formula & space group & system & functional & remark & isotropic hyperfine parameter a for ³³S [MHz] & uniaxial hyperfine constant (A∥ − a)/2 of sulfur-33 [MHz] \\
\hline
4H-SiC & P63mc & S on C's site next to interstitial N, 4H polytype, charge 0, spin 1/2, on the hexagonal site of C, about C1 symmetry, nucleus: S with 1 N at 1.59 Å and 3 Si at 2.07 to 2.37 Å, part of the defect, 2.14 Å from the atom with the most spin & PBEsol on HSE06 geometries & this charge is never the stable one; the isotropic part lacks core polarization & 33.9 & 1.97 \\